Crystal; System; Method; Remark; Result
the aqueous equilibrium [Co(H2O)6]²⁺ + Br⁻ ⇌ [CoBr(H2O)5]⁺ + H2O; -; ωB97M-V/SMD//B3LYP-D4 with no outer waters; "this method missed its lab check; the method's mean absolute error on like measurements is 8.1 log units"; "log10 of the binding constant at 25 °C 5.3; standard Gibbs energy of reaction at 25 °C -30.4 kJ/mol"
ligand-exchange equilibrium [Fe(H2O)6]³⁺ + S2O3²⁻ ⇄ [Fe(S2O3)(H2O)5]⁺ + H2O in aqueous medium; ligand, in any protonation state: thiosulfate; ωB97M-V/C-PCM//B3LYP-D4 with no outer waters; the same calculation in ωB97M-V/SMD missed its lab check; log10 of the binding constant at 25 °C 26.8
addition of one C3H6NO3⁻ ligand to [Cu(H2O)4]⁺ in water to form neutral [Cu(C3H6NO3)(H2O)2] with loss of 2 H2O; ligand, in any protonation state: L-serinate; r2SCAN-D4/SMD//B3LYP-D4 with no outer waters; "the same calculation in ωB97M-V/SMD missed its lab check; the method's mean absolute error on like measurements is 8.8 log units; a structure keeps a stray imaginary mode"; log10 of the binding constant at 25 °C 11.6
the aqueous equilibrium [Zn(CH2N5)(H2O)5]⁺ + CH2N5⁻ ⇌ [Zn(CH2N5)2(H2O)4] + H2O; ligand, in any protonation state: 5-aminotetrazolate; r2SCAN-D4/SMD//B3LYP-D4 with no outer waters; "the same calculation in ωB97M-V/SMD missed its lab check; the method's mean absolute error on like measurements is 8.8 log units"; log10 of the binding constant at 25 °C 5.0
conversion of [Zn(H2O)6]²⁺ to the neutral complex [Zn(S2O3)(H2O)5] in aqueous solution by uptake of S2O3²⁻ and loss of H2O; ligand, in any protonation state: thiosulfate; ωB97M-V/SMD//B3LYP-D4 with 12 explicit outer waters plus a DLPNO-CCSD(T) correction found without them; "the same calculation in ωB97M-V/SMD missed its lab check; the method's mean absolute error on like measurements is 2.3 log units"; log10 of the binding constant at 25 °C 4.2
the aqueous equilibrium [CdF(H2O)5]⁺ + F⁻ ⇌ [CdF2(H2O)4] + H2O; -; DLPNO-CCSD(T)/CBS//B3LYP-D4 plus ωB97M-V/SMD solvation with no outer waters; "the same calculation in ωB97M-V/SMD missed its lab check; the method's mean absolute error on like measurements is 9.5 log units"; log10 of the binding constant at 25 °C 10.4
aqueous-phase conversion of [Fe(H2O)6]³⁺ to [Fe(C2H6O2)(H2O)4]³⁺ by uptake of neutral C2H6O2 and loss of 2 H2O; ligand, in any protonation state: ethylene glycol; ωB97M-V/SMD//B3LYP-D4 with 12 explicit outer waters; "this method missed its lab check; the method's mean absolute error on like measurements is 1.8 log units"; "log10 of the binding constant at 25 °C 0.7; standard Gibbs energy of reaction at 25 °C -4.0 kJ/mol"
the aqueous equilibrium [FeF(H2O)5]⁺ + F⁻ ⇌ [FeF2(H2O)4] + H2O; -; PBE0-D3(BJ)/SMD//B3LYP-D4 with 12 explicit outer waters; "the same calculation in ωB97M-V/SMD missed its lab check; the method's mean absolute error on like measurements is 2.2 log units"; log10 of the binding constant at 25 °C 0.1
the aqueous equilibrium [La(HO2)2(H2O)5]⁺ + HO2⁻ ⇌ [La(HO2)3(H2O)3] + 2 H2O; ligand, in any protonation state: peroxide; r2SCAN-D4/SMD//B3LYP-D4 with 12 explicit outer waters; "the same calculation in ωB97M-V/SMD missed its lab check; the method's mean absolute error on like measurements is 1.9 log units"; log10 of the binding constant at 25 °C 1.7
stepwise complex formation equilibrium [TiCl4(H2O)2] + Cl⁻ ⇌ [TiCl5(H2O)]⁻ + H2O in aqueous medium; -; ωB97M-V/C-PCM//B3LYP-D4 with no outer waters; the same calculation in ωB97M-V/SMD missed its lab check; log10 of the binding constant at 25 °C 3.7
the aqueous equilibrium [MnCl(H2O)5]²⁺ + Cl⁻ ⇌ [MnCl2(H2O)4]⁺ + H2O; -; LC-ωPBE-D3(BJ)/SMD//B3LYP-D4 with no outer waters; "the same calculation in ωB97M-V/SMD missed its lab check; the method's mean absolute error on like measurements is 8.8 log units"; log10 of the binding constant at 25 °C 13.0
the aqueous equilibrium [Zn(H2O)6]²⁺ + C3H5O3⁻ ⇌ [Zn(C3H5O3)(H2O)5]⁺ + H2O; ligand, in any protonation state: L-lactate; DLPNO-CCSD(T)/CBS//B3LYP-D4 plus ωB97M-V/SMD solvation with no outer waters; "the same calculation in ωB97M-V/SMD missed its lab check; the method's mean absolute error on like measurements is 9.5 log units"; log10 of the binding constant at 25 °C 5.4
reaction [BiF4(H2O)]⁻ + F⁻ ⇌ [BiF5]²⁻ + H2O in aqueous solution; -; ωB97M-V/SMD//B3LYP-D4 with no outer waters; "this method missed its lab check; the method's mean absolute error on like measurements is 8.1 log units"; "log10 of the binding constant at 25 °C 8.6; standard Gibbs energy of reaction at 25 °C -49.0 kJ/mol"
reaction of [Cr(H2O)6]³⁺ with C2H3N3 in water to yield [Cr(C2H3N3)(H2O)5]³⁺ and H2O; ligand, in any protonation state: 1,2,4-triazole; PBE0-D3(BJ)/SMD//B3LYP-D4 with no outer waters; "the same calculation in ωB97M-V/SMD missed its lab check; the method's mean absolute error on like measurements is 8.8 log units"; log10 of the binding constant at 25 °C 3.9
[Au(H2O)2]⁺(aq) + I⁻(aq) ⇌ [AuI(H2O)](aq) + H2O; -; ωB97M-V/SMD//B3LYP-D4 with 12 explicit outer waters plus a DLPNO-CCSD(T) correction found without them; "the same calculation in ωB97M-V/SMD missed its lab check; the method's mean absolute error on like measurements is 2.3 log units"; log10 of the binding constant at 25 °C 13.6
the aqueous equilibrium [Fe(H2O)6]³⁺ + CH4N2S ⇌ [Fe(CH4N2S)(H2O)5]³⁺ + H2O; ligand, in any protonation state: thiourea; r2SCAN-D4/SMD//B3LYP-D4 with 12 explicit outer waters; "the same calculation in ωB97M-V/SMD missed its lab check; the method's mean absolute error on like measurements is 1.9 log units; a structure keeps a stray imaginary mode"; log10 of the binding constant at 25 °C 1.0
complex formation equilibrium [In(H2O)6]³⁺ + C7H3NO4²⁻ ⇄ [In(C7H3NO4)(H2O)4]⁺ + 2 H2O in aqueous medium; ligand, in any protonation state: dipicolinate; r2SCAN-D4/SMD//B3LYP-D4 with 12 explicit outer waters; "the same calculation in ωB97M-V/SMD missed its lab check; the method's mean absolute error on like measurements is 1.9 log units; a structure keeps a stray imaginary mode"; log10 of the binding constant at 25 °C 17.1
ligand exchange reaction [Zn(C3H4N2)(H2O)5]²⁺ + C3H4N2 → [Zn(C3H4N2)2(H2O)4]²⁺ + H2O in water; ligand, in any protonation state: pyrazole; ωB97M-V/C-PCM//B3LYP-D4 with no outer waters; the same calculation in ωB97M-V/SMD missed its lab check; log10 of the binding constant at 25 °C 2.4
the aqueous equilibrium [Cu(H2O)4]⁺ + SO3²⁻ ⇌ [Cu(SO3)(H2O)]⁻ + 3 H2O; ligand, in any protonation state: sulfite; DLPNO-CCSD(T)/CBS//B3LYP-D4 plus ωB97M-V/SMD solvation with no outer waters; "the same calculation in ωB97M-V/SMD missed its lab check; the method's mean absolute error on like measurements is 9.5 log units"; log10 of the binding constant at 25 °C 19.9
reaction [PtCl5(H2O)]⁻ + Cl⁻ ⇌ [PtCl6]²⁻ + H2O in aqueous solution; -; ωB97M-V/C-PCM//B3LYP-D4 with no outer waters; the same calculation in ωB97M-V/SMD missed its lab check; log10 of the binding constant at 25 °C 8.3
aqueous-phase conversion of [Bi(NH3)2(H2O)6]³⁺ to [Bi(NH3)3(H2O)3]³⁺ by uptake of neutral NH3 and loss of 3 H2O; -; ωB97M-V/C-PCM//B3LYP-D4 with no outer waters; the same calculation in ωB97M-V/SMD missed its lab check; log10 of the binding constant at 25 °C 1.9
reaction of [Cr(H2O)6]³⁺ with C2H2N3⁻ in water to give [Cr(C2H3N3)(OH)(H2O)4]²⁺ and H2O; ligand, in any protonation state: 1,2,4-triazole; r2SCAN-D4/SMD//B3LYP-D4 with 12 explicit outer waters; "the same calculation in ωB97M-V/SMD missed its lab check; the method's mean absolute error on like measurements is 1.9 log units"; log10 of the binding constant at 25 °C 7.9
reaction of aqueous [GaCl2(H2O)4]⁺ with Cl⁻ yielding dissolved [GaCl3(H2O)] plus 3 H2O; -; ωB97M-V/SMD//B3LYP-D4 with 12 explicit outer waters plus a DLPNO-CCSD(T) correction found without them; "the same calculation in ωB97M-V/SMD missed its lab check; the method's mean absolute error on like measurements is 2.3 log units"; log10 of the binding constant at 25 °C 1.8
complex formation equilibrium [Bi(H2O)8]³⁺ + C2O4²⁻ ⇄ [Bi(C2O4)(H2O)6]⁺ + 2 H2O in aqueous medium; ligand, in any protonation state: oxalate; ωB97M-V/C-PCM//B3LYP-D4 with no outer waters; the same calculation in ωB97M-V/SMD missed its lab check; log10 of the binding constant at 25 °C 32.5